PBEsol on HSE06 geometries run on InGaZnO4 (P2/m), oxygen interstitial (O_i), Ga and Zn ordered in rows, charge +1, spin 1/2, about Cs symmetry, nucleus: Ga with 5 O at 1.87 to 2.04 Å, 2.04 Å from the atom with the most spin (remark: the state is in doubt; the isotropic part lacks core polarization) finished: isotropic ⁶⁹Ga hyperfine coupling a = -16.3 MHz, axial ⁶⁹Ga hyperfine coupling b (A∥ = a + 2b) = -0.36 MHz
DD-PBE0 on HSE06 geometries run on beta-Ga2O3 (C2/m), Ge on Ga's site next to a vacancy of Ga, charge -1, spin 1/2, on the Ga site with 4 O at a mean 1.84 Å and the Ga site with 4 O at a mean 1.84 Å, about Cs symmetry, nucleus: Ga with 6 O at 1.91 to 2.05 Å, 2.05 Å from the atom with the most spin, mean of 2 alike (remark: this charge is never the stable one; the isotropic part lacks core polarization) finished: isotropic ⁶⁹Ga hyperfine coupling a = -83.8 MHz, axial ⁶⁹Ga hyperfine coupling b (A∥ = a + 2b) = 1.33 MHz
DD-PBE0 on HSE06 geometries run on wurtzite GaN (P63mc), tungsten at an interstitial site (W_i), charge +3, spin 1/2, about Cs symmetry, nucleus: Ga with 4 N at 1.90 to 1.97 Å, 2.95 Å from the atom with the most spin, mean of 2 alike (remark: the isotropic part lacks core polarization) finished: isotropic ⁶⁹Ga hyperfine coupling a = 115 MHz, axial ⁶⁹Ga hyperfine coupling b (A∥ = a + 2b) = 4.32 MHz
DD-PBE0 on HSE06 geometries run on zincblende GaAs, vacancy–vacancy complex (Vac_Ga–Vac_As), charge -1, spin 1/2, about Cs symmetry, nucleus: Ga with 4 As at 2.45 to 2.47 Å, 4.07 Å from the atom with the most spin (remark: this charge is never the stable one; the isotropic part lacks core polarization) finished: isotropic ⁶⁹Ga hyperfine coupling a = 79.5 MHz, axial ⁶⁹Ga hyperfine coupling b (A∥ = a + 2b) = 5.07 MHz
HSE06 run on zincblende GaP (F-43m), vacancy–vacancy complex (Vac_P–Vac_Ga), charge -3, spin 1/2, about Cs symmetry, nucleus: Ga with 3 P at 2.39 to 2.41 Å, with the most spin (remark: the isotropic part lacks core polarization) finished: isotropic ⁶⁹Ga hyperfine coupling a = 2384 MHz, axial ⁶⁹Ga hyperfine coupling b (A∥ = a + 2b) = 73.2 MHz